At the r²SCAN level, a neutral Ag-site vacancy in Au$_2$AgAlTe$_4$ (I$\bar{4}$2m) (32-atom supercell, referenced to the pure elements) shows an energy of formation of 0.73 eV.

At the PBEsol level, a neutral B interstitial in Ag6Zn6Sn (C2/m) (26-atom cell, from the pure elements) shows an energy of formation of 2.00 eV.

According to optB88-vdW, a neutral Mn-site vacancy (site 2 of 2) in Mn$_6$IrCo (P$\bar{6}$m2) (24-atom supercell, referenced to the pure elements) (remark: doubtful: it includes the strain energy of another functional's geometry) has an energy of formation of 2.32 eV.

At the OFR2 level, a neutral Al-on-Ni antisite in NiCu$_2$Al$_4$ (I4/mmm) (28-atom supercell, referenced to the pure elements) (remark: doubtful: it includes the strain energy of another functional's geometry) shows an energy of formation of 2.31 eV.

According to r²SCAN, a neutral Ta-on-Pd antisite (site 4 of 4) in TaPd$_9$Sb$_2$ (P4/mmm) (24-atom supercell, referenced to the pure elements) has an energy of formation of 0.80 eV.

At the HSE06 level, a neutral Au-on-Y antisite (next to 4 Al and 3 Au) in Y$_4$Au$_3$Al (Pmm2) (32-atom supercell, referenced to the pure elements) (remark: doubtful: it includes the strain energy of another functional's geometry) shows an energy of formation of 0.74 eV.

According to MACE-MPA-0 (machine-learned potential), a neutral Na-site vacancy in KNaTa$_2$O$_6$ (Amm2) (40-atom supercell, referenced to the pure elements) has an energy of formation of 3.18 eV.

According to HSE06+D3(BJ), a neutral Te vacancy (site 3 of 3) in Hf2TiSe3Te3 (P3m1) (36-atom cell, from the pure elements) (remark: doubtful: it includes the strain energy of another functional's geometry) has an energy of formation of 3.16 eV.

According to r²SCAN+rVV10, a neutral Fe-on-Mn antisite (8-fold site) in Mn$_5$FeNi$_4$ (P4/m) (30-atom supercell, referenced to the pure elements) (remark: doubtful: it includes the strain energy of another functional's geometry) has an energy of formation of 0.70 eV.

According to LDA, a neutral Al-on-P antisite (next to 1 Al and 3 In) in In$_4$AlP$_2$As$_3$ (Cm) (30-atom supercell, referenced to the pure elements) (remark: doubtful: it includes the strain energy of another functional's geometry) has an energy of formation of 2.57 eV.

At the r²SCAN level, a neutral Sr-on-Tl antisite (site 2 of 2) in BaSrTl$_2$I$_6$ (R3) (30-atom supercell, referenced to the pure elements) shows an energy of formation of -1.28 eV.

According to r²SCAN, a neutral Sn vacancy in La2FeSnO6 (R-3) (40-atom cell, from the pure elements) (remark: not the ground state; doubtful) has an energy of formation of 0.15 eV.

According to SG4, a neutral Mg-site vacancy in SrMg$_4$Pd$_2$ (P4$_2$/mnm) (28-atom supercell, referenced to the pure elements) (remark: doubtful: it includes the strain energy of another functional's geometry) has an energy of formation of 1.55 eV.

According to PBEsol, a neutral H-site vacancy in BeH$_2$ (I$\bar{4}$2d) (in the beryllium-rich limit, using a cell of 48 atoms) has an energy of formation of 1.66 eV.

At the PBEsol level, a neutral Si vacancy (site 2 of 2) in NbSi4C5 (I-4m2) (50-atom cell, from the pure elements) (remark: doubtful: the cell isn't fully relaxed) shows an energy of formation of 4.61 eV.

According to MACE-MPA-0 (machine-learned potential), a neutral La-site vacancy in LiLaGe$_2$ (Pnma) (32-atom supercell, referenced to the pure elements) has an energy of formation of 3.44 eV.

According to r²SCAN+D3(BJ), a neutral Sr-site vacancy in SrGa$_2$O$_4$ (I$\bar{4}$2d) (28-atom supercell, referenced to the pure elements) has an energy of formation of 9.88 eV.

At the r²SCAN level, a neutral Cd-site vacancy (site 1 of 2) in CdZn$_3$O$_4$ (Pm) (32-atom supercell, referenced to the pure elements) shows an energy of formation of 5.07 eV.

According to PET-OMAD-S (machine-learned potential), a neutral Ba-site vacancy in BaCaZn$_2$Sn$_2$ (P$\bar{3}$m1) (24-atom supercell, referenced to the pure elements) has an energy of formation of 2.84 eV.

At the PBEsol level, a neutral Hf-on-Ni antisite in HfPtNi$_4$ (F$\bar{4}$3m) (24-atom supercell, referenced to the pure elements) shows an energy of formation of 0.36 eV.

At the MS0 level, a neutral He interstitial in ScCuSnS3 (P21/m) (36-atom cell, from the pure elements) (remark: doubtful: it includes the strain energy of another functional's geometry) shows an energy of formation of 0.83 eV.

At the BEEF-vdW level, a neutral Ag-on-Cu antisite in AgCu$_2$ (I4/mmm) (in the copper-rich limit, using a cell of 27 atoms) (remark: doubtful: it includes the strain energy of another functional's geometry) shows an energy of formation of 0.17 eV.

According to r²SCAN+SOC, a neutral Pd-site vacancy (next to 10 Pd and 2 Pt) in Pt$_2$Pd$_7$ (P$\bar{3}$1m) (in the palladium-rich limit, using a cell of 27 atoms) (remark: doubtful: it includes the strain energy of another functional's geometry) has an energy of formation of 1.22 eV.

According to SCAN+rVV10, a neutral Pt-on-Si antisite (site 1 of 3) in Ca$_2$PtPd$_3$Si$_4$ (P$\bar{4}$m2) (40-atom supercell, referenced to the pure elements) (remark: doubtful: it includes the strain energy of another functional's geometry) has an energy of formation of 0.24 eV.